Simulation summary

1. MnGeSi2N5 (P21/m, monoclinic): r2SCAN meta-GGA formation energy with respect to competing phases 47 meV per atom, energy of cohesion 5.29 eV/atom